Compound & Space group & Case & Functional & Remark & Result \\
\hline
monoclinic Rb2KTlCl4 & #10 & - & DFT (LDA) & - & formation energy -1.85 eV/atom \\
tetragonal ordered In0.5Ga0.5Sb & #129 & - & DFT-r2SCAN & - & formation energy 0.03 eV/atom \\
tetragonal KGaF4 & #123 & - & DFT-PBEsol & doubtful: two programs disagree under PBEsol & hole mass (harmonic mean over directions) 4.356 m_e \\
wurtzite CdSe & P63mc & +2.25% shear strain between [1-100] and [0001] & mBEEF & - & energy relative to the unstrained cell 0.692 meV/atom; shear stress 0.334 GPa \\
tetragonal Sc3Pd2Cu & #123 & - & DFT (LDA) & doubtful: the average over energy may be far from the value at the Fermi level itself, and can even change the other way & density of states within about 0.2 eV of the Fermi level 0.773 states/eV per atom \\
KBrCl2 & R-3m & +1.5% shear strain between [1-100] and [0001] & DFT-r2SCAN & - & static dielectric constant 6.1 \\
TaNb3V2C3 & P3m1 & - & DFT-HSE06 & - & density of states within about 0.2 eV of the Fermi level 0.270 states/eV per atom \\
tetragonal Rb2FeBr4 & #139 & - & MACE-MPA-0 (machine-learned potential) & not the ground state & bulk modulus 16 GPa \\
orthorhombic In5GaSb6 & #21 & - & DFT-HSE06 & - & computed smallest direct gap 0.310 eV \\
orthorhombic VNb2TaC4 & #47 & - & DFT-PBEsol & - & formation energy -0.58 eV/atom \\
Zr3PtS4Se4 & P3m1 & - & HSE06+D3(BJ) & - & volume 21.7 Å³/atom \\
SrMoIr & P4/nmm & - & MS-B86bl & - & density of states within about 0.2 eV of the Fermi level 0.823 states/eV per atom \\